{"formula": "GeSiO4", "sg": "I41md", "case": "(110) surface, 4.3 Å film", "xc": "SevenNet-0 (machine-learned potential)", "surface energy σ [J/m2]": 0.7}
{"formula": "GaIn2NAs2", "sg": "#156", "case": "neutral N-on-As antisite defect (next to 4 In), 24-atom cell, from the pure elements", "xc": "r2SCAN", "remark": "doubtful: it includes the strain energy of another functional's geometry", "formation energy [eV]": 1.2}
{"formula": "TiNbN2", "sg": "I41/amd", "case": "(001) surface, 8.6 Å film", "xc": "PET-MAD-S 1.6 (machine-learned potential)", "surface energy σ [J/m2]": 1.0}
{"formula": "ReWS4", "sg": "#8", "case": "2D sheet, 1 layer", "xc": "LDA", "near-Fermi-level density of states (DOS, window half-width ≈ 0.2 eV) [states/eV per atom]": 0.486}
{"formula": "ZnMgSe2", "sg": "#186", "case": "(10-10) facet, 7.2 Å film", "xc": "GLLB-SC", "calculated minimum direct band gap [eV]": 3.084}
{"formula": "trigonal Y2O2S", "case": "(11-20) facet, 5.6 Å film", "xc": "vdW-DF-cx", "IP [eV]": 3.9}
{"formula": "S", "sg": "#154", "case": "substitutional Bi, 1 in 27", "xc": "HSE06@PBE", "calculated energy gap between occupied and unoccupied states [eV]": 1.415, "total spin moment per cell [Bohr magnetons]": 1, "largest atomic spin magnetic moment [Bohr magnetons]": 0.265}
{"formula": "AuLiF6", "sg": "#148", "case": "(10-10) facet, 4.3 Å film", "xc": "HSE06@PBE", "electron affinity [eV]": 7.0}
{"formula": "cubic GaN", "case": "(110) facet, 6.4 Å film", "xc": "PBE0@PBE", "IP [eV]": 7.0, "experiment": "GaN (P63mc): ionisation energy 7.5 eV (p-type; sum of electron affinity and band gap)"}
{"formula": "PdPtGeSi", "sg": "#31", "case": "(100) facet, 7.2 Å film", "xc": "MACE-MPA-0 (machine-learned potential)", "surface energy σ [J/m2]": 1.2}
{"formula": "gamma-ZrH", "sg": "P42/mmc", "case": "neutral H interstitial, 32-atom cell", "xc": "r2SCAN", "near-Fermi-level density of states (DOS, window half-width ≈ 0.4 eV) [states/eV per atom]": 0.476}
{"formula": "Cd2SSe", "sg": "#166", "case": "(11-20) facet, 6.0 Å film", "xc": "PBEsol", "electron work function [eV]": 5.0}